Calculated properties

Formula  Space group  System  Theory  Remark  Result
AlBN2  Cm  -  PBEsol  doubtful  hole mass (harmonic mean over directions) 0.943 m_e
CrMoSiGe  P21, monoclinic  -  MACE-MPA-0 (machine-learned potential)  -  bulk modulus 176 GPa
PtCuAl4  I422  neutral Cu-on-Al antisite, 24-atom cell, from the pure elements  PBEsol  doubtful: it includes the strain energy of another functional's geometry  formation energy 0.8 eV
TiHf2CN2  P3m1, trigonal  -  r²SCAN  -  density of states within about 0.4 eV of the Fermi level 0.273 states/eV per atom
ordered Hg0.5Zn0.5S0.5Se0.5 (11-20)  P3m1, trigonal  t_film = 6.0 Å  PBE  -  electron affinity 4.1 eV
FeNi (100)  C2/m, monoclinic  t_film = 12.3 Å  PET-OMat-S (machine-learned potential)  -  surface energy 2.0 J/m²
CdAs (001)  Pbca, orthorhombic  t_film = 8.0 Å  PBEsol  -  surface energy 0.4 J/m²
Si6C5Ge  R3, rhombohedral  neutral Si monovacancy (V(Si)) (site 1 of 4), vs. pure elements, 24 atoms/cell  PET-OMat-S (machine-learned potential)  -  formation energy 4.4 eV
Ti4CN  I-4m2, tetragonal  -  LDA  doubtful: it includes the strain energy of another functional's geometry  formation energy -1.2 eV per atom
Fe4Co  I4/m  (110) surface, 13.3 Å film  PBEsol  -  magnetic moment 2.4 μB per atom
NbVO5  Cc  neutral V vacancy, 28-atom cell, from the pure elements  rev-vdW-DF2  doubtful: it includes the strain energy of another functional's geometry  formation energy 15.2 eV
TiZrHfN3  P3m1, trigonal  Hf-site W (W(Hf)), 1 of 4 replaced  PBEsol  -  density of states within about 0.4 eV of the Fermi level 0.370 states/eV per atom